1. C31H24N9O (P1): r2SCAN+rVV10 C–H nearest-neighbor distance 1.08 angstrom, C–N nearest-neighbor distance 1.16 angstrom, closest C–C contact distance 1.36 angstrom, C–O nearest-neighbor distance 1.42 angstrom
2. Sr2MnPt3As4 (P-4m2): r2SCAN + SOC magnetic anisotropy constant K 0.0061 MJ/m³, magnetic anisotropy energy (MAE) 0.0077 meV per magnetic atom
3. NpLi2K2S4 (C2/m): DFT (r2SCAN) electric field gradient V_zz at K -0.66 ×10²¹ V/m², quadrupole asymmetry parameter for potassium 0.22, absolute value of eQV_zz/h at the potassium nucleus 0.961 MHz, highest K NQR frequency 0.484 MHz, electric field gradient V_zz at Li -0.039 ×10²¹ V/m², quadrupole asymmetry parameter for lithium 0.42
4. IrSrSiO6 (P312): r2SCAN shifted to the HSE06 gap direct absorption coefficient at 589 nm 6.6 per μm
5. TaAlO4 (C2/m), tantalum-site tungsten (WTa), at the chemical potential limit most favorable to the defect: r2SCAN with HSE06 band edges energy of formation for net charge +1 with the electron chemical potential at the VBM -3.25 eV, energy of formation for net charge 0 with the electron chemical potential at the VBM 0.84 eV, energy of formation for net charge -1 with the electron chemical potential at the VBM 6.00 eV
6. anatase (TiO2), iron interstitial (Fe_{i}): r2SCAN with HSE06 band edges (remark: further charges may be stable) (3+/2+) thermodynamic transition level below the conduction band edge 0.98 eV, (2+/+) thermodynamic transition level below the conduction band edge 0.46 eV
7. NpHgCsTe3 (Cmcm): r2SCAN+rVV10 shifted to the HSE06 gap direct absorption coefficient at 589 nm 9.1 per μm
8. Ba2PdAuP2 (P-6m2), 197Au Mössbauer spectrum: r2SCAN+rVV10 electric quadrupole splitting at the gold nucleus 5.32 mm/s, electric field gradient V_zz at Au 50.2 ×10²¹ V/m², quadrupole asymmetry parameter for gold 0.00